Calculated properties

According to PBEsol, Mg$_{8}$SnSi$_{3}$O$_{16}$ (space group Pm, #6) has an E$_{f}$ of -2.74 eV atom⁻¹.
According to PBEsol, RhCoAl$_{2}$ (space group Fm$\bar{3}$m, #225) has an E$_{f}$ of -0.83 eV atom⁻¹.
According to HSE06, CuSbSe (space group Pmn21) (remark: doubtful: it includes the strain energy of another functional's geometry) has an E$_{f}$ of -0.09 eV atom⁻¹.
According to MACE-MPA-0 (machine-learned potential), potassium dititanate (space group C2/m, #12) has an E$_{f}$ of -2.83 eV atom⁻¹.